Computed values

According to HSE06 hybrid DFT, AgBaLa2 in P4mm has a density of states within about 0.2 eV of the Fermi energy of 1.178 states/eV per atom, a Fermi velocity averaged over the Fermi surface of 2.542 10⁵ m/s, a GH of 12.05 GPa, a Young's modulus (Voigt–Reuss–Hill average) of 30.64 GPa, an elastic stiffness constant C11 of 41.14 GPa and an elastic stiffness constant C12 of 11.43 GPa.
According to DFT (PBEsol), Fe2Hf3Ni in P4/mmm has a density of states within about 0.2 eV of the Fermi energy of 0.781 states/eV per atom, a GH of 65.09 GPa, a Young's modulus (Voigt–Reuss–Hill average) of 174.1 GPa, an elastic stiffness constant C11 of 291.2 GPa, an elastic stiffness constant C12 of 113.0 GPa and an elastic stiffness constant C13 of 135.1 GPa.